At the DFT (PBEsol) level, Cd-site Mo in CdP₂Sn chalcopyrite (1-in-8 replacement) shows a substitution energy E_sub of 1.41 eV.
At the rev-vdW-DF2 level, Br₂FY in Immm, No. 71 shows a calculated band gap E_g of 3.46 eV.
According to hybrid DFT (HSE06), neutral interstitial Na in Ga₂GeNa₂S₆ in Fdd2, No. 43 (44 atoms/cell) has a greatest distance moved by any host atom of 1.432 Å.
According to DFT (PBEsol), Rh substituting for V (12-fold site) in V5Se4 in I4/m (1 in 15) (remark: doubtful: it relaxed to a cell whose proportions differ from the given one's by over 8%) has a substitution energy E_sub of 1.12 eV.
According to hybrid DFT (HSE06), C₂Cr₃ in Cmcm, No. 63 has a DOS within ~0.4 eV of E_F of 0.489 states/eV per atom.
According to hybrid DFT (HSE06), Li substituting for Si in CsCl-type CoSi in Pm-3m (1 in 16) (remark: doubtful) has a substitution energy E_sub of -1.68 eV.
According to DFT-LDA, In₂La₆N(111) in Fm3̄m, No. 225 (17.5 Å thick film) has a DOS within ~0.2 eV of E_F of 1.087 states/eV per atom.
At the MACE-MPA-0+D3(BJ) (machine-learned potential) level, ZnHg2Te3 in Cmc21 shows a mean atomic volume of 32.8 A^3/atom.
At the hybrid DFT (HSE06) level, the (11-20) surface of Co4PdNi in P-6m2 (6.3 Å film) shows an E_vac − E_F of 4.34 eV.
At the DFT (r2SCAN) level, a (101) slab of PtTe (about 14 Å thick, with oxygen in place of the outermost tellurium) shows an E_vac − E_VBM of 5.51 eV.
According to PET-OMAD-S (machine-learned potential), Ag₂Hf₅Ta in P4̄m2, No. 115 has a polycrystalline shear modulus in the Voigt-Reuss-Hill approximation of 48.80 GPa, a modulus of elasticity (Hill average) of 129.1 GPa, a frequency of the highest optical mode at Γ in the computed cell of 195.4 cm-1, an E_mix (ref. Ta₃Ag and Hf₃Ag, both Pm3̄n) of 10.64 meV/atom, a Poisson's ratio ν_H in the Hill approximation of 0.323 and a longitudinal wave speed c_L in a polycrystal of 3.690 km/s.
At the DFT-LDA level, AsMoP in P1, No. 1 (remark: doubtful: it includes the strain energy of another functional's geometry) shows a formation enthalpy of -0.43 eV per atom.
At the DFT (PBEsol) level, a neutral N vacancy (site 1 of 5) in Al₃Ga₂N₅ in R3m, No. 160 (40 atoms per supercell, pure elements as reference) shows a defect formation enthalpy ΔH_f of 3.71 eV.
According to MACE-MPA-0 (machine-learned potential), O₄OsRb₂(101) in I4̄2m, No. 121 (5.1 Å thick film) has a surface energy γ of 0.17 J/m².
According to r2SCAN+rVV10+SOC, CuNb₃Ru₄ in I4/mmm, No. 139 (remark: doubtful: it includes the strain energy of another functional's geometry) has a formation enthalpy of -0.27 eV per atom.
According to hybrid DFT (HSE06), Ba substituting for La in LaY2AlC in P2/m (1 in 6) has a DOS within ~0.4 eV of E_F of 0.412 states/eV per atom.
At the hybrid DFT (HSE06) level, Ru₆SiV₅(010) in Cmmm, No. 65 (6.3 Å thick film) shows a DOS within ~0.2 eV of E_F of 0.547 states/eV per atom.
At the SevenNet-0 (machine-learned potential) level, Au substituting for Pd in RhPd3As8 in R-3 (1 in 6) shows a substitution energy E_sub of 0.93 eV.
According to optB86b-vdW, Ag substituting for Al (site 4 of 4) in kyanite (Al2SiO5) in P-1 (1 in 8) (remark: doubtful: it includes the strain energy of another functional's geometry) has a substitution energy E_sub of 9.54 eV.
At the r2SCAN+D3(BJ) level, a 2D slab of C₂N₂H₅Cl in Cmc2₁, No. 36 (2-layer stack) shows a cleaving energy of 0.32 J/m².
According to DFT (r2SCAN), Ni₂Pt₂Rh in C2/m, No. 12 (remark: doubtful) has an E_mix (ref. RhNi₄ and RhPt₄, both I4/m) of -61.55 meV/atom.
According to DFT (r2SCAN), a (100) film of MnGe4Se5 (about 9 Å thick, with Pb for the outermost Ge) has a largest single-site spin moment (m_max) of 4.362 Bohr magnetons.
According to DFT (PBEsol), CoGa₄Rh₃(110) in P4/mmm, No. 123 (6.3 Å thick film) has a surface energy γ of 1.58 J/m².
According to hybrid DFT (HSE06), S substituting for Se (site 4 of 8) in Cd4HgZn3Se8 in P3m1 (1 in 24) (remark: doubtful: it includes the strain energy of another functional's geometry) has a substitution energy E_sub of -0.12 eV.